Simulation summary

At the transition-state theory on rev-vdW-DF2//r2SCAN+rVV10 level, the reaction Ge-H* + SiH2Cl2 → Ge-Cl* + SiH3Cl on Ge(100)-2×1:H, with a single H on every dimer atom (1.28 nm² cell, gas at 10 Pa) (remark: this method missed its lab check on sticking probabilities) shows a log10 of the net rate per site in s⁻¹ at 150 °C, ignoring competing reactions of -11.0, a log10 of the net rate per site in s⁻¹ at 250 °C, ignoring competing reactions of -8.7, a log10 of the net rate per site in s⁻¹ at 350 °C, ignoring competing reactions of -7.2 and a log10 of the net rate per site in s⁻¹ at 450 °C, ignoring competing reactions of -6.1.
At the transition-state theory on rev-vdW-DF2//r2SCAN+rVV10 level, the reaction O-[C3H9Si]* + Ru(EtCp)(dmpd) → O-Ru(EtCp)* + [C3H9Si]dmpd (Ru(EtCp)(dmpd) = (2,4-dimethylpentadienyl)(ethylcyclopentadienyl)ruthenium) at a full inhibitor layer of (dimethylamino)trimethylsilane (bound by SiMe3(NMe2) + H* → SiC3H9* + C2H7N; 2.8 per nm²), less one molecule per cell, on a-SiO2 slab with 4.1 surface OH per nm² (1.45 nm² cell, gas at 10 Pa) (remark: not checked against measurements; a higher saddle may lie on the way; from a constrained structure, not a true saddle; one patch of a glass that a learned potential made; the separated products may be too high; the slab has a lower form; with estimated vibrations) shows a log10 of the net rate per site in s⁻¹ at 150 °C, ignoring competing reactions of -32.0, a log10 of the net rate per site in s⁻¹ at 250 °C, ignoring competing reactions of -25.4 and a log10 of the net rate per site in s⁻¹ at 350 °C, ignoring competing reactions of -20.9.
According to transition-state theory on optB88-vdW//r2SCAN+rVV10, the reaction SiH2(NEt2)2 → SiH(NEt2)2* + H* (SiH2(NEt2)2 = bis(diethylamino)silane) at a full inhibitor layer of (dimethylamino)trimethylsilane (bound by SiMe3(NMe2) → SiC5H14N* + ½ H2; 2.0 per nm²) on clean (110) facet of Mo (1.54 nm² cell, gas at 10 Pa) (remark: not checked against measurements; from a constrained structure, not a true saddle; the inhibitors move aside, over an unknown barrier; the top may be a constrained point on the way into the layer; with estimated vibrations) has a log10 of the net rate per site in s⁻¹ at 150 °C, ignoring competing reactions of -3.1, a log10 of the net rate per site in s⁻¹ at 250 °C, ignoring competing reactions of -3.1 and a log10 of the net rate per site in s⁻¹ at 350 °C, ignoring competing reactions of -3.0.
At the transition-state theory on ωB97M-V//r2SCAN+rVV10 level, the reaction O-[C3H9Si]* + Hf(NMe2)4 → O-Hf(NMe2)3* + [C3H9Si]NMe2 (Hf(NMe2)4 = tetrakis(dimethylamido)hafnium) at a full inhibitor layer of (dimethylamino)trimethylsilane (bound by SiMe3(NMe2) + H* → SiC3H9* + C2H7N; 2.0 per nm²) on OH/NH-covered β-Si3N4(0001), with 6.0 OH nm⁻² and 6.0 NH nm⁻² (1.50 nm² cell, gas at 10 Pa) (remark: not checked against measurements; from a constrained structure, not a true saddle; the slab has a lower form; with estimated vibrations) shows a log10 of the net rate per site in s⁻¹ at 150 °C, ignoring competing reactions of -22.2, a log10 of the net rate per site in s⁻¹ at 250 °C, ignoring competing reactions of -18.5 and a log10 of the net rate per site in s⁻¹ at 350 °C, ignoring competing reactions of -16.0.